DFT results

A surface O atom (bonded to H and Si; donating an H bond to N; 1.2 Å below the adsorbate-free surface's top heavy atom) beside reacted NH3 (split into CH5N (with CH3 from the slab, with no bond to the surface) and H (on O)) on α-cristobalite SiO2(101) surface with 4.9 OCH3 groups per nm² (coverage 0.61 per nm²) was studied in HSE06 ΔSCF on r²SCAN+rVV10 geometries (remark: its lab check passed, but had no case like this; other products may be lower), where its O 1s core-level binding energy (CLBE, from the surface's pre-adsorption vacuum level, aligned to one measured peak) equals 536.00 eV and its O 1s chemical shift referenced to the substrate's own O 1s line equals -0.80 eV.